Computed values

At the ωB97M-V//ωB97X-D3(BJ) level, the gas-phase dissociative ionization e⁻ + NsBu2 → CH3CH2CH(CH3)N⁺ (rearranged) + CH3CHCH2CH3 + 2 e⁻ (parent molecule: di-sec-butylaminyl radical) (remark: not checked against measurements) shows a minimum energy thermochemically required for the reaction at 0 K of 9.35 eV. At the PBE0-D3(BJ)//ωB97X-D3(BJ) level, the gas-phase dissociative electron attachment e⁻ + 2-C4F6 → CF3CCCF2⁻ + F (parent molecule: hexafluoro-2-butyne) (remark: not checked against measurements) shows a minimum energy thermochemically required for the reaction at 0 K of 2.58 eV. At the ωB97M-V//ωB97X-D3(BJ) level, the gas-phase dissociative electron attachment e⁻ + SnH2Me2 → SnHMe2⁻ + H (remark: not checked against measurements) shows a minimum energy thermochemically required for the reaction at 0 K of 1.64 eV. At the ωB97M-V//ωB97X-D3(BJ) level, the gas-phase dissociative ionization e⁻ + C2F5Cl → CF3CFCl⁺ + F + 2 e⁻ (parent molecule: chloropentafluoroethane) shows a minimum energy thermochemically required for the reaction at 0 K of 13.85 eV. At the B2GP-PLYP-D3(BJ)//ωB97X-D3(BJ) level, the gas-phase dissociative electron attachment e⁻ + Ge(SiCl3)Cl3 → Ge(SiCl3)Cl2 + Cl⁻ (remark: not checked against measurements) shows a minimum energy thermochemically required for the reaction at 0 K of 0.31 eV. At the B2GP-PLYP-D3(BJ)//ωB97X-D3(BJ) level, dissociative electron attachment to gas-phase TiCl<sub>2</sub>Br yielding Cl⁻ and TiClBr (remark: not checked against measurements) shows a minimum energy thermochemically required for the reaction at 0 K of 0.94 eV. According to CCSD(T)//ωB97X-D3(BJ), the gas-phase dissociative electron attachment e⁻ + CF3CF=CHF → CHF=CF⁻ + CF3 (parent molecule: (Z)-1,2,3,3,3-pentafluoropropene) (remark: not checked against measurements) has a minimum energy thermochemically required for the reaction at 0 K of 2.68 eV. According to ωB97M-V//ωB97X-D3(BJ), the gas-phase dissociative ionization e⁻ + GaMe(SMe) → GaMe + SMe⁺ + 2 e⁻ (remark: not checked against measurements) has a minimum energy thermochemically required for the reaction at 0 K of 10.93 eV.